{"formula": "monoclinic Ba3Sr3As2PBr3", "sg": "Cm, #8", "case": "+3.6% biaxial strain in the (010) plane", "xc": "DFT-PBEsol", "remark": "without LO-TO splitting", "highest optical phonon frequency at Γ [1/cm]": 212}
{"formula": "tetragonal ZrAu2Zn", "sg": "P4/mmm, #123", "xc": "MACE-MPA-0 (machine-learned potential)", "bulk modulus [GPa]": 119}
{"formula": "trigonal LuAlWO6", "sg": "P312, #149", "xc": "DFT-PBEsol", "m_h* (harmonic average over directions) [m0]": 1.670, "polycrystalline shear modulus in the Voigt-Reuss-Hill approximation [GPa]": 84.79, "modulus of elasticity (Hill average) [GPa]": 218.6, "c11 [GPa]": 331.2, "c12 [GPa]": 139.8}
{"formula": "rhombohedral LiMgBi", "sg": "R-3m, #166", "xc": "DFT-PBEsol", "lowest optical phonon frequency at Γ (imaginary shown as negative) [1/cm]": 39.68}
{"formula": "rhombohedral Ba4N2HI", "sg": "R-3m, #166", "case": "+2.25% uniaxial strain along [0001]", "xc": "DFT-PBEsol", "calculated minimum vertical band gap [eV]": 1.148}
{"formula": "hexagonal Na3Ba3AsSb2", "sg": "P-62m, #189", "xc": "PET-OMat-S (machine-learned potential)", "remark": "without LO-TO splitting", "highest optical phonon frequency at Γ [1/cm]": 166}
{"formula": "tetragonal Au4Cu2Ga", "sg": "I4/mmm, #139", "xc": "DFT-HSE06", "N(E) within ~0.2 eV of E_F [states/eV per atom]": 0.229}
{"formula": "monoclinic K2PbHfTe4", "sg": "P2/m, #10", "xc": "BEEF-vdW", "V/N [A^3/atom]": 36.7}
{"formula": "tetragonal Zr2TiAu", "sg": "P4/mmm, #123", "xc": "PET-OMat-S (machine-learned potential)", "remark": "without LO-TO splitting", "highest optical phonon frequency at Γ [1/cm]": 243}
{"formula": "trigonal ordered In0.75Al0.25As0.5Sb0.5", "sg": "P3m1, #156", "xc": "DFT-PBEsol", "remark": "without LO-TO splitting", "highest optical phonon frequency at Γ [1/cm]": 327}
{"formula": "β-Nb2C", "xc": "AM05", "heat of formation [eV per atom]": -0.56, "experiment": "Nb2C (phase not stated): formation enthalpy = -186.3 kJ/mol (298 K)"}
{"formula": "Al3PAs2", "sg": "P63mc", "xc": "PET-OMAD-S+D3(BJ) (machine-learned potential)", "bulk modulus [GPa]": 78}